Calculated properties

crystal & space group & theory & result & experimental value \\
\hline
LiCl & P6$_3$/mmc, no. 194 & DFT (r2SCAN) & calculated density 2.11 g/cm3; energy relative to competing phases 17 meV atom⁻¹; cohesive energy per atom 3.49 eV/atom & LiCl (Fm-3m): density = 2.07 g/cm³ (theoretical density), cohesive energy = 3.4 eV per atom \\
TlPbLuF6 & F-43m & DFT (r2SCAN) & calculated density 6.15 g/cm3; energy relative to competing phases 108 meV atom⁻¹; cohesive energy per atom 4.75 eV/atom & - \\
CaNi$_2$P$_2$ & I4/mmm, no. 139 & r2SCAN+rVV10 & calculated density 5.22 g/cm3; energy relative to competing phases -46 meV atom⁻¹; cohesive energy per atom 4.77 eV/atom; D(E$_F$) 0.40 per eV per atom & - \\
AtO$_3$H & P2$_1$2$_1$2$_1$, no. 19 & r2SCAN+D4 & calculated density 7.07 g/cm3; energy relative to competing phases 19 meV atom⁻¹ & - \\